Calculated properties

compound & system & method & remark & result \\
\hline
CH3C(CH2)CH2/Ru(0001) & - & rev-vdW-DF2 & - & net Bader charge on the adsorbate -0.41 e; work function change on adsorption (one adsorbate per 1.02 nm²) -0.90 eV; highest harmonic wavenumber of the adsorbate 2993 cm-1 \\
Et2S adsorbed on α-cristobalite SiO2(101) with 4.9 single silanols per nm² & molecular adsorption, coverage 0.61 nm⁻² & r²SCAN+rVV10 & - & net Bader charge on the adsorbate 0.08 e; vacuum level shift on adsorption -0.07 eV \\
atomic H adsorbed on Mo(110), with half a layer of O in threefold hollows (2×1) & adsorbate density 0.89 nm^-2 & r²SCAN+rVV10 & - & net Bader charge on the adsorbate -0.43 e; work function change on adsorption 0.05 eV; magnitude of the adsorbate's Hirshfeld spin moment 0.00 μB \\
AlCl3 adsorbed on Si(111), with one OH on each top Si atom & coverage 0.87 per nm², intact & r²SCAN+rVV10 & an idealized termination; some Bader basins are ill defined & net Bader charge on the adsorbate 0.06 e \\
Rh(CH3)Cl2/Rh(111) & - & rev-vdW-DF2 & - & net Bader charge on the adsorbate -0.46 e; work function change on adsorption (one adsorbate per 1.01 nm²) -0.37 eV; highest harmonic wavenumber of the adsorbate 3052 cm-1 \\